Task: estimate the PET-OMat-S (machine-learned potential) result for RbMnTe2 in I-4m2, No. 119.
Answer: mean atomic volume 35.3 Å³ per atom

Q: What does DFT (PBEsol) give for WC-type niobium nitride (11-20) (5.9-Å-thick slab)?
A: The density of states within about 0.2 eV of the Fermi energy is 0.621 states/eV per atom.

Task: estimate the DFT (PBE) result for B31 nickel monosilicide (001) (8.4-Å-thick slab).
Answer: surface energy σ 1.90 J/m2

Task: estimate the DFT (PBEsol) result for As on the C site (As_C) (site 1 of 2) in Si2CGe in P3m1, No. 156 (1 in every 8 substituted).
Answer: substitution energy E_sub -0.40 eV

Task: estimate the r2SCAN+D3(BJ) result for a neutral Zn antisite on the Te site (Zn_Te) (4-fold site) in Hg2ZnTe3 in C2, No. 5 (biaxially strained by -2% in the (100) plane (ordered-cell indices), supercell of 24 atoms).
Answer: computed largest spacing between adjacent energy levels near the Fermi level 0.577 eV and computed HOMO-LUMO gap 0.577 eV

Q: What does DFT (PBE) give for Cs4Te5Se in Cm?
A: The hole effective mass (harmonic mean over directions) is 1.914 m_0 and the ΔE_mix vs. Cc Cs2Te3 and Cc Cs2Se3 is 20.76 meV per atom.

Q: What does mBJ give for O on the F site (O_F) in double perovskite Cs2AgInF6 (O doping level: 8.33%)?
A: The M_tot per cell is 1 μB and the largest on-site spin moment is 0.408 μB.

Q: What does PBEsol+D3(BJ) give for the (001) surface of high-temperature clinoenstatite (MgSiO3) in C2/c (7.4 Å film)?
A: The electron affinity (EA) is 3.36 eV.